LaRhAl4Si2 (space group #123)
functional: r2SCAN
interband ε2 (0.5 eV): 37
interband ε2 (0.75 eV): 27
interband ε2 (1 eV): 29
interband ε2 (1.25 eV): 28
interband ε2 (1.5 eV): 28
interband ε2 (2 eV): 25

CaAu2Ga6 (space group #123)
functional: r2SCAN
interband ε2 (3 eV): 13
interband ε2 (5 eV): 3.0